Computed values

Crystal & Space group & Theory & Cell volume per atom [Å^3/atom] \\
\hline
CrMoPt$_{2}$Ni$_{12}$ & Cmmm, orthorhombic & SevenNet-l3i5 (machine-learned potential) & 12 \\
LaY$_{3}$Hf$_{3}$ & Amm2, orthorhombic & r2SCAN & 28 \\